Calculated properties

Formula & Space group & Case & Theory & DOS near EF (about ±0.2 eV) [states/eV per atom] \\
\hline
Hf2NbGa & P4/mmm & (110) surface, 4.9 Å film & DFT-HSE06 & 0.855 \\